| Formula | Symmetry | System | Theory | Total magnetic moment change ΔM upon vacancy formation [μ_B] |
|---|---|---|---|---|
| Sn5GeO12 | Pmmm | neutral O vacancy defect | r2SCAN+rVV10 | 0.00 |
| NaAg3O4 | Pmmm | neutral O vacancy defect | r2SCAN | 0.00 |
| CsVO3 | Pbcm | neutral vanadium vacancy defect | r2SCAN | 1 |
| Ti33GeSi14 | F222 | neutral Ti vacancy | r2SCAN | 0.01 |
| SrLa2W2ReN9 | P-1 | neutral N vacancy defect | r2SCAN | 1 |
| Ag4PbMg13In2Te20 | P1 | neutral Ag vacancy defect | r2SCAN+rVV10 | 0.00 |
| Sr9In2As6Te3 | Aem2 | neutral Te vacancy defect | r2SCAN+rVV10 | 0.90 |
| Tc4Pd3Zn | P-6m2 | neutral Zn vacancy defect | r2SCAN | 0.00 |
| CuZn19SnGe19N40 | P1 | neutral N vacancy defect | r2SCAN | -1 |
| Mg4TiMo3O12 | Cm | neutral Ti vacancy defect | r2SCAN | 0.00 |
| ilmenite-type MgGeO3 | - | neutral O vacancy defect | r2SCAN | 0.00 |
| Ag3HgRu4O12 | R3m | neutral O vacancy defect | r2SCAN | -1.28 |
| Cu2Ti3Ta2O13 | C2/c | neutral O vacancy | r2SCAN+U | 0.00 |
| BaInO3 | Pm-3m | neutral O vacancy defect | r2SCAN | -2.02 |
| Hf2GaN | P6_3/mmc | neutral N vacancy defect | r2SCAN | 0.00 |
| scheelite-type HfGeO4 | - | neutral O vacancy defect | r2SCAN | 0.00 |